We ran r2SCAN+rVV10 on LiSb2F7 (Pnma) and found that its ⟨q_Bader⟩(Li) is 0.92 e, its ⟨q_Bader⟩(Sb) is 2.25 e and its ⟨q_Bader⟩(F) is -0.78 e.
We ran r²SCAN on Ni5Zn3 (Cmmm) and found that its Im ε_inter at ħω = 0.5 eV is 99, its Im ε_inter at ħω = 0.75 eV is 65, its Im ε_inter at ħω = 1 eV is 46, its Im ε_inter at ħω = 1.25 eV is 38, its Im ε_inter at ħω = 1.5 eV is 27 and its Im ε_inter at ħω = 2 eV is 17.
We ran r2SCAN+rVV10 on C12H16GaNO5W (P-1) and found that its ΔH_f is -0.3 eV per atom.
When C14 PrMn2 (P63/mmc) is calculated with r²SCAN (remark: 4f moments left out), the logarithmic derivative of the magnetic moment with respect to volume is 0.55 and the bulk modulus of elasticity is 48.2 GPa.
When PdIn6 (P4/mmm) is calculated with r²SCAN, the unscreened free-electron (Drude) plasma energy is 7.60 eV, the smallest principal Drude plasma energy ħω_p is 7.11 eV, the lowest plasmon energy is 11.26 eV, the −ε_1/ε_2 at 633 nm is 2.0, the solar absorptance α_s (opaque) is 14 % and the daylight transmission at 10 nm thickness is 18 %.
We ran r²SCAN on La2IrAg (P21/m) and found that its ⟨V_Bader⟩(La) is 23.9 Å3, its ⟨V_Bader⟩(Ir) is 29.6 Å3 and its ⟨V_Bader⟩(Ag) is 30.2 Å3.
When La4PtBr5 (P-1) is calculated with r2SCAN+rVV10, the electron density-of-states effective mass is 1.9 m₀, the effective density of states in the conduction band at 300 K is 6.4e+19 cm⁻³, the energy difference from the first conduction band to the next with the same spin is 0.00 eV, the valence-band hole effective mass is 0.58 m₀, the hole density-of-states effective mass is 2.7 m₀ and the valence-band effective DOS at 300 K is 1.1e+20 cm⁻³.
We ran r²SCAN on HfZrIr6 (P4/mmm) (remark: metallic, and in good metals electrons carry most of the heat) and found that its electron thermal conductivity k_e at 300 K (WF law) is 70 W/m·K, its bulk/shear modulus ratio is 1.75, its compressional wave velocity is 5.21 km s⁻¹, its shear sound velocity is 2.97 km s⁻¹, its mean sound velocity v_m is 3.30 km s⁻¹, its Debye characteristic temperature is 395 K and its glass limit of κ_lat is 1.0 W/m·K.